{"compound": "ZrTiSeS₃", "space_group": "Amm2", "method": "DFT-PBEsol", "volumetric mass density [g/cm^3]": 4.035, "mean nearest-neighbor separation [Å]": 2.447, "a-axis length [Å]": 3.542, "b lattice parameter [Å]": 8.442, "lattice constant c [Å]": 8.650, "mean interatomic distance between sulfur and its 3 nearest neighbouring atoms [Å]": 2.471}
{"compound": "CoMg₄O₅", "space_group": "Immm", "method": "DFT-PBE", "volumetric mass density [g/cm^3]": 4.101, "mean nearest-neighbor separation [Å]": 2.110, "a-axis length [Å]": 2.991, "b lattice parameter [Å]": 4.249, "lattice constant c [Å]": 15.05, "mean interatomic distance between magnesium and its 6 nearest neighbouring atoms [Å]": 2.118}
{"compound": "Al₅InN₃P₃", "space_group": "P31m", "method": "DFT-PBE", "volumetric mass density [g/cm^3]": 3.325, "mean nearest-neighbor separation [Å]": 2.073, "a-axis length [Å]": 6.110, "lattice constant c [Å]": 5.943, "average Al nearest-neighbor distance [Å]": 1.998, "average In nearest-neighbor distance [Å]": 2.235}
{"compound": "CoNiH2", "space_group": "P4/mmm", "method": "DFT-PBEsol", "volumetric mass density [g/cm^3]": 8.044, "mean nearest-neighbor separation [Å]": 1.827, "mean interatomic distance between nickel and its 6 nearest neighbouring atoms [Å]": 1.835, "mean interatomic distance between cobalt and its 6 nearest neighbouring atoms [Å]": 1.835}
{"compound": "SnSiO₄", "space_group": "C222₁", "method": "DFT-PBEsol", "volumetric mass density [g/cm^3]": 3.591, "mean nearest-neighbor separation [Å]": 1.688, "a-axis length [Å]": 7.210, "b lattice parameter [Å]": 7.233, "lattice constant c [Å]": 7.477, "mean interatomic distance between tin and its 4 nearest neighbouring atoms [Å]": 1.945}
{"compound": "PbGeO₄", "space_group": "Pmn2₁", "method": "DFT (LDA)", "volumetric mass density [g/cm^3]": 8.374, "mean nearest-neighbor separation [Å]": 1.951, "a-axis length [Å]": 3.117, "b lattice parameter [Å]": 9.550, "lattice constant c [Å]": 4.581, "mean interatomic distance between germanium and its 6 nearest neighbouring atoms [Å]": 1.925}
{"compound": "monoclinic ZrO₂", "experiment": "density 5.7 g/cm³ (monoclinic, given as specific gravity)", "method": "DFT-PBE", "volumetric mass density [g/cm^3]": 5.668, "lattice parameter β (conventional cell) [degrees]": 99.66, "mean interatomic distance between zirconium and its 7 nearest neighbouring atoms [Å]": 2.175}
{"compound": "Cd₄S₃Se", "space_group": "Amm2", "method": "DFT-PBE", "volumetric mass density [g/cm^3]": 4.819, "mean nearest-neighbor separation [Å]": 2.580, "a-axis length [Å]": 4.237, "b lattice parameter [Å]": 8.479, "lattice constant c [Å]": 11.99, "mean interatomic distance between cadmium and its 4 nearest neighbouring atoms [Å]": 2.596}
{"compound": "Zr₂TaRuO₈", "space_group": "Imm2", "method": "DFT-PBEsol", "volumetric mass density [g/cm^3]": 6.865, "mean nearest-neighbor separation [Å]": 2.012, "a-axis length [Å]": 6.757, "b lattice parameter [Å]": 6.771, "lattice constant c [Å]": 6.265, "mean interatomic distance between ruthenium and its 6 nearest neighbouring atoms [Å]": 2.042}
{"compound": "Mg₄TeSe₃", "space_group": "P4̄3m", "method": "DFT-PBE", "volumetric mass density [g/cm^3]": 3.345, "mean nearest-neighbor separation [Å]": 2.634, "a-axis length [Å]": 6.120, "mean interatomic distance between tellurium and its 4 nearest neighbouring atoms [Å]": 2.760, "mean interatomic distance between selenium and its 4 nearest neighbouring atoms [Å]": 2.615}
{"compound": "GaIn3Sb3As", "space_group": "Aem2", "method": "DFT-PBEsol", "volumetric mass density [g/cm^3]": 5.649, "mean nearest-neighbor separation [Å]": 2.636, "a-axis length [Å]": 8.924, "b lattice parameter [Å]": 8.929, "lattice constant c [Å]": 12.61, "mean interatomic distance between arsenic and its 4 nearest neighbouring atoms [Å]": 2.616}
{"compound": "Ag₅Cl₃Br₂", "space_group": "Immm", "method": "DFT-PBEsol", "volumetric mass density [g/cm^3]": 6.298, "mean nearest-neighbor separation [Å]": 2.730, "a-axis length [Å]": 3.922, "b lattice parameter [Å]": 5.552, "lattice constant c [Å]": 19.51, "mean interatomic distance between bromine and its 6 nearest neighbouring atoms [Å]": 2.815}
{"compound": "Li₂HfO₃", "space_group": "C2/c", "experiment": "Li2HfO3 (Cc): density 6.54 g/cm³ (directly measured, not X-ray density)", "method": "DFT-PBE", "volumetric mass density [g/cm^3]": 6.553, "mean nearest-neighbor separation [Å]": 2.066, "a-axis length [Å]": 5.439, "b lattice parameter [Å]": 8.996, "lattice constant c [Å]": 5.409, "lattice parameter β (conventional cell) [degrees]": 113.0}
{"compound": "AlIn₂GaAs₄", "space_group": "P4̄2m", "method": "DFT-PBE", "volumetric mass density [g/cm^3]": 4.911, "mean nearest-neighbor separation [Å]": 2.544, "a-axis length [Å]": 5.948, "lattice constant c [Å]": 5.983, "mean interatomic distance between aluminum and its 4 nearest neighbouring atoms [Å]": 2.505, "mean interatomic distance between indium and its 4 nearest neighbouring atoms [Å]": 2.653}
{"compound": "Cs2CdCl2F2", "space_group": "I4/mmm", "method": "DFT-PBE", "volumetric mass density [g/cm^3]": 3.778, "mean nearest-neighbor separation [Å]": 2.521, "a-axis length [Å]": 5.426, "lattice constant c [Å]": 14.54, "average Cl nearest-neighbor distance [Å]": 2.713, "average F nearest-neighbor distance [Å]": 2.190}
{"compound": "SnGe₃S₂Te₂", "space_group": "Pm", "method": "DFT-PBE", "volumetric mass density [g/cm^3]": 5.201, "mean nearest-neighbor separation [Å]": 2.653, "a-axis length [Å]": 6.084, "b lattice parameter [Å]": 4.078, "lattice constant c [Å]": 8.525, "lattice parameter β (conventional cell) [degrees]": 98.06}
{"compound": "Na₄Bi₃SbSe₈", "space_group": "R3̄m", "method": "DFT-PBE", "volumetric mass density [g/cm^3]": 5.623, "mean nearest-neighbor separation [Å]": 2.972, "a-axis length [Å]": 8.523, "lattice constant c [Å]": 20.73, "mean interatomic distance between bismuth and its 6 nearest neighbouring atoms [Å]": 2.975, "mean interatomic distance between antimony and its 6 nearest neighbouring atoms [Å]": 2.926}
{"compound": "AlIn3Sb4", "space_group": "P-43m", "method": "DFT-r2SCAN", "volumetric mass density [g/cm^3]": 5.292, "mean nearest-neighbor separation [Å]": 2.749, "a-axis length [Å]": 6.458, "mean interatomic distance between indium and its 4 nearest neighbouring atoms [Å]": 2.830, "mean interatomic distance between aluminum and its 4 nearest neighbouring atoms [Å]": 2.701}
{"compound": "Mg₄S₃Te", "space_group": "Pm", "method": "DFT-PBEsol", "volumetric mass density [g/cm^3]": 2.685, "mean nearest-neighbor separation [Å]": 2.487, "a-axis length [Å]": 9.665, "b lattice parameter [Å]": 4.171, "lattice constant c [Å]": 9.871, "lattice parameter β (conventional cell) [degrees]": 93.89}
{"compound": "Sb2AsNF", "space_group": "C2/m", "method": "DFT-PBE", "volumetric mass density [g/cm^3]": 5.339, "mean nearest-neighbor separation [Å]": 2.149, "a-axis length [Å]": 11.16, "b lattice parameter [Å]": 3.699, "lattice constant c [Å]": 11.71, "lattice parameter β (conventional cell) [degrees]": 115.3}
{"compound": "Ti₃SnO₈", "space_group": "C222", "method": "DFT-PBE", "volumetric mass density [g/cm^3]": 4.366, "mean nearest-neighbor separation [Å]": 1.954, "a-axis length [Å]": 5.427, "b lattice parameter [Å]": 10.07, "lattice constant c [Å]": 5.430, "mean interatomic distance between tin and its 6 nearest neighbouring atoms [Å]": 2.063}
{"compound": "CaBaZr₂O₆", "space_group": "Amm2", "method": "DFT-r2SCAN", "volumetric mass density [g/cm^3]": 5.290, "mean nearest-neighbor separation [Å]": 2.157, "a-axis length [Å]": 4.143, "b lattice parameter [Å]": 8.188, "lattice constant c [Å]": 8.437, "mean interatomic distance between zirconium and its 6 nearest neighbouring atoms [Å]": 2.105}
{"compound": "ScSnGeSbSe3S2", "space_group": "P3m1", "method": "rVV10", "volumetric mass density [g/cm^3]": 4.851, "mean nearest-neighbor separation [Å]": 2.774, "a-axis length [Å]": 4.015, "lattice constant c [Å]": 16.16, "mean interatomic distance between selenium and its 3 nearest neighbouring atoms [Å]": 2.833, "mean interatomic distance between sulfur and its 3 nearest neighbouring atoms [Å]": 2.714}
{"compound": "Mg3Cd5Zn2S6Se4", "space_group": "P1", "method": "DFT-r2SCAN", "volumetric mass density [g/cm^3]": 4.310, "mean nearest-neighbor separation [Å]": 2.458, "a-axis length [Å]": 7.080, "b lattice parameter [Å]": 7.083, "lattice constant c [Å]": 10.96, "mean interatomic distance between cadmium and its 4 nearest neighbouring atoms [Å]": 2.598}
{"compound": "InGa₅N₆", "space_group": "P31m", "method": "DFT-PBEsol", "volumetric mass density [g/cm^3]": 6.328, "mean nearest-neighbor separation [Å]": 1.958, "a-axis length [Å]": 5.614, "lattice constant c [Å]": 5.264, "mean interatomic distance between indium and its 4 nearest neighbouring atoms [Å]": 2.138, "mean interatomic distance between gallium and its 4 nearest neighbouring atoms [Å]": 1.953}
{"compound": "CdZnO₂", "space_group": "Pmmm", "method": "DFT-PBEsol", "volumetric mass density [g/cm^3]": 7.627, "mean nearest-neighbor separation [Å]": 2.180, "a-axis length [Å]": 3.127, "b lattice parameter [Å]": 4.553, "lattice constant c [Å]": 9.624, "mean interatomic distance between cadmium and its 6 nearest neighbouring atoms [Å]": 2.325}
{"compound": "HfNb₂Zr₃Zn₆", "space_group": "Cmm2", "method": "DFT-PBE", "volumetric mass density [g/cm^3]": 7.987, "mean nearest-neighbor separation [Å]": 2.782, "a-axis length [Å]": 4.225, "b lattice parameter [Å]": 12.60, "lattice constant c [Å]": 8.045, "mean interatomic distance between hafnium and its 12 nearest neighbouring atoms [Å]": 3.020}
{"compound": "Sr₅Sb₂PO₁₂", "space_group": "P1̄", "method": "DFT-PBE", "volumetric mass density [g/cm^3]": 5.319, "mean nearest-neighbor separation [Å]": 2.030, "a-axis length [Å]": 5.784, "b lattice parameter [Å]": 5.810, "lattice constant c [Å]": 8.405, "mean interatomic distance between antimony and its 6 nearest neighbouring atoms [Å]": 2.158}
{"compound": "Pt₂Cd₃InZn₂", "space_group": "I4mm", "method": "DFT-PBEsol", "volumetric mass density [g/cm^3]": 11.56, "mean nearest-neighbor separation [Å]": 2.783, "a-axis length [Å]": 4.995, "lattice constant c [Å]": 11.20, "mean interatomic distance between cadmium and its 10 nearest neighbouring atoms [Å]": 2.849, "mean interatomic distance between indium and its 10 nearest neighbouring atoms [Å]": 2.858}
{"compound": "ZnCdGa₄O₈", "space_group": "F4̄3m", "method": "DFT-PBEsol", "volumetric mass density [g/cm^3]": 6.316, "mean nearest-neighbor separation [Å]": 2.005, "a-axis length [Å]": 8.504, "mean interatomic distance between cadmium and its 4 nearest neighbouring atoms [Å]": 2.102, "mean interatomic distance between zinc and its 4 nearest neighbouring atoms [Å]": 2.016}
{"compound": "Ta₃Nb", "space_group": "Fm3̄m", "method": "DFT-PBEsol", "volumetric mass density [g/cm^3]": 14.96, "mean nearest-neighbor separation [Å]": 2.840, "a-axis length [Å]": 6.559, "mean interatomic distance between tantalum and its 8 nearest neighbouring atoms [Å]": 2.840, "mean interatomic distance between niobium and its 8 nearest neighbouring atoms [Å]": 2.840}
{"compound": "CaPb₃", "space_group": "Pm3̄m", "experiment": "a = 4.901 Å (ordered Cu3Au type)", "method": "DFT-PBEsol", "volumetric mass density [g/cm^3]": 9.534, "mean nearest-neighbor separation [Å]": 3.441, "a-axis length [Å]": 4.866, "mean interatomic distance between calcium and its 12 nearest neighbouring atoms [Å]": 3.441, "mean interatomic distance between lead and its 12 nearest neighbouring atoms [Å]": 3.441}